{"compound": "paolovite (Pd2Sn)", "system": "substitutional tungsten on the tin site (W_Sn), 1 in 8", "method": "DFT (PBEsol)", "DOS near EF (about ±0.4 eV) [states/eV per atom]": 0.488}
{"compound": "intermetallic TiAuAlGa", "space_group": "Pmmm", "method": "vdW-DF-cx", "DOS near EF (about ±0.4 eV) [states/eV per atom]": 0.495}